We ran rVV10 on P4SO6 (space group P21/c, monoclinic) (pressure: 2 GPa) (remark: without LO-TO splitting) and found that its highest Γ-point phonon frequency is 900 cm⁻¹.
We ran MS2 on AuCu2GaS4 (space group I-42m, tetragonal) and found that its density of electronic states g(E) within roughly 0.2 eV on either side of the Fermi level is 0.647 states/eV per atom.
We ran DFT-r2SCAN on VRu5ZrN7 (space group R3m, rhombohedral) and found that its density of electronic states g(E) within roughly 0.4 eV on either side of the Fermi level is 0.530 states/eV per atom and its spin polarization near EF is 9.64 %.
When Li2CaMgCl6 (space group R3) is calculated with DFT-PBEsol, the mean atomic volume is 21 A^3/atom.